| Compound | Space group | Theory | Result |
|---|---|---|---|
| YRh4Ga3 | R-3m | r2SCAN | elastic shear modulus 55 GPa; Young's modulus of elasticity 148 GPa |
| (10-10) C14 NbMn2 surface | - | r2SCAN | H adsorption energy (r2SCAN) -0.97 eV; energy of adsorption of OH (r²SCAN meta-GGA) -1.84 eV; ΔE(H*) − ΔE(OH*) computed with r2SCAN 0.87 eV |